{"formula": "MgIrCuAl", "sg": "F-43m", "case": "Ni substituting for Ir, 1 in 8", "xc": "r²SCAN-L", "remark": "doubtful: it includes the strain energy of another functional's geometry", "substitution energy [eV]": 0.8}
{"formula": "α-PbO2", "xc": "HSE06", "calculated widest gap near the Fermi level [eV]": 0.213, "calculated gap between filled and empty levels [eV]": 0.213, "expt.": "PbO2 (β, P42/mnm): optical gap 1.7 eV"}